{"formula": "amorphous InGaZnO₄ generated with a cooling rate of 270 K/ps", "case": "O atom (bonded to 2 In and 1 Zn; to 2 In and 2 Zn without the defect; 3.19 Å from the defect) at interstitial H (charge -1; as H on metal; nearest metals Zn at 1.6 Å, In at 1.8 Å, Zn at 3.0 Å, Ga at 3.2 Å and In at 3.3 Å)", "xc": "LAK on r²SCAN geometries", "remark": "such values missed their lab check; a learned potential made the glass; usually not the lowest form at this charge; includes a lasting rearrangement of the glass", "NQCC C_Q for ¹⁷O [MHz]": 3.85}
{"formula": "α-quartz silica", "sg": "P3₂21", "case": "Cr at the Si position (CrSi), charge 0, spin 1, about C2 symmetry, nucleus: Si with 4 O at 1.61 to 1.62 Å, 3.13 Å from the atom with the most spin, mean of 2 alike, the higher in isotropic coupling's size of 2 such", "xc": "DD-PBE0 on HSE06 geometries", "remark": "the isotropic part lacks core polarization", "isotropic hyperfine interaction with the ²⁹Si nucleus [MHz]": -3.76, "silicon-29 dipolar hyperfine coupling constant (A∥ − A_iso)/2 [MHz]": -0.77}